Calculated properties

## (103)-oriented TiMo$_7$ surface in P4/mmm
DFT (r2SCAN) results
surface energy: 3.30 J/m2

## Y4CuS3 in Cmmm, (010) surface
DFT (r2SCAN) results
surface energy: 0.80 J/m2

## Nb5Al2C3 in R-3m, (01-18) surface
r2SCAN+rVV10 results
surface energy: 2.64 J/m2

## Ag2TiIn in Fm-3m, (111) surface
DFT (r2SCAN) results
surface energy: 1.28 J/m2

## (212)-oriented BaCaTe$_4$ surface in P4/nbm
DFT (r2SCAN) results
surface energy: 0.41 J/m2

## LiSrBi in Pnma, (102) surface
DFT (r2SCAN) results
surface energy: 0.62 J/m2

## (20-1)-oriented Tl$_3$S$_2$ surface in Pm
r2SCAN+rVV10 results
surface energy: 0.32 J/m2

## (20-1)-oriented Lu$_4$Hf$_3$O$_{12}$ surface in P-1
DFT (r2SCAN) results
surface energy: 1.30 J/m2

## (101)-oriented Cs$_2$SnTe$_5$ surface in I4/mcm
r2SCAN+rVV10 results
remark: may be polar
surface energy: 0.36 J/m2

## Ta6Nb5Rh in Immm, (011) surface
DFT (r2SCAN) results
surface energy: 2.75 J/m2

## (01-15)-oriented Ca$_3$SnTe$_4$ surface in R-3m
r2SCAN+rVV10 results
surface energy: 0.47 J/m2

## (0001)-oriented Bi$_4$Te$_3$S$_3$ surface in R3m
r2SCAN+D4 results
surface energy: 0.13 J/m2